First-principles data

gas-phase reaction GaHI2 → GaHI + I | a collision-limit estimate on CCSD(T)//PBE0-D3(BJ) (remark: not checked against measurements) | upper-bound log10 k(p→∞) at 200 °C, with k in s⁻¹ -16.1 | upper-bound log10 k(p→∞) at 300 °C, with k in s⁻¹ -10.4 | upper-bound log10 k(p→∞) at 400 °C, with k in s⁻¹ -6.4